1. amorphous SiO2 with 4.1 OH per nm², HfCl4 adsorbed on a full inhibitor layer of CF3COOH (bound by CF3COOH + OH* → C2O2F3* + H2O; 3.4 per nm²), 1.45 nm² cell: transition-state theory on ωB97M-V//r2SCAN+rVV10 (remark: not checked against measurements; one patch of a glass that a learned potential made; the slab has a lower form; with estimated vibrations) Arrhenius activation energy for molecular desorption (250 °C) 0.76 eV, log10(k_des/s⁻¹) for molecular desorption at 150 °C 8.8, log10(k_des/s⁻¹) for molecular desorption at 250 °C 10.6, log10(k_des/s⁻¹) for molecular desorption at 350 °C 11.7
2. clean W(110) surface, MoCl5 adsorbed on a full inhibitor layer of HCOOH (bound by HCOOH → CHO2* + ½ H2; 7.4 per nm²), slab cell with a surface area of 1.48 nm²: transition-state theory on r2SCAN+rVV10 (remark: not checked against measurements; with estimated vibrations) Arrhenius activation energy for molecular desorption (400 °C) 1.85 eV, log10(A_des / s⁻¹) for molecular desorption at 400 °C 17.7, log10(k_des/s⁻¹) for molecular desorption at 250 °C -0.2, log10(k_des/s⁻¹) for molecular desorption at 400 °C 3.8, log10(k_des/s⁻¹) for molecular desorption at 550 °C 6.3
3. bare Ru(0001), (1-ethyl-1,4-cyclohexadiene)(ethylbenzene)ruthenium adsorbed on a full inhibitor layer of (dimethylamino)trimethylsilane (bound by SiMe3(NMe2) → SiC5H14N* + ½ H2; 1.9 per nm²), less one molecule per cell,, 1.57 nm² cell: transition-state theory on rev-vdW-DF2//r2SCAN+rVV10 (remark: not checked against measurements; with estimated vibrations) Arrhenius activation energy for molecular desorption (250 °C) 1.25 eV, log10(k_des/s⁻¹) for molecular desorption at 150 °C 2.3, log10(k_des/s⁻¹) for molecular desorption at 250 °C 5.1, log10(k_des/s⁻¹) for molecular desorption at 350 °C 7.0
4. amorphous Si₃N₄ with 4.3×10¹⁴ cm⁻² NH₂ and 4.3×10¹⁴ cm⁻² NH, MoO2Cl2 adsorbed on a full inhibitor layer of trichloro(propyl)silane (bound by Si(nPr)Cl3 + H* → SiC3H7Cl2* + HCl; 2.6 per nm²), less one molecule per cell,, slab cell with a surface area of 1.16 nm²: transition-state theory on optB88-vdW//r2SCAN+rVV10 (remark: not checked against measurements; one patch of a glass that a learned potential made; the slab has a lower form; with estimated vibrations) Arrhenius activation energy for molecular desorption (400 °C) 0.56 eV, log10(k_des/s⁻¹) for molecular desorption at 250 °C 11.0, log10(k_des/s⁻¹) for molecular desorption at 400 °C 12.2, log10(k_des/s⁻¹) for molecular desorption at 550 °C 13.0